{"formula": "O_i close to the Ge(001)–GeO2 boundary", "case": "1.2 Å on the Ge side of interface 1, coordinated by 2 Ge at charge 0 and by 2 Ge at charge -2", "xc": "HSE06", "remark": "one site in one model; its rebonding leaves an atom further out short of a bond; its depth differs with its charge; this method missed its lab check", "isotropic Ge-73 hyperfine coupling of the atom with the most spin (charge state -1) [MHz]": -251.6}